Simulation summary

GeSi8C(11-20) (R3m) (thickness t = 5.6 Å) was studied in PBEsol, where its WF equals 5.0 eV.

NbRh3(1 1 1) (Pm-3m) (thickness t = 8.9 Å) was studied in HSE06, where its WF equals 4.9 eV.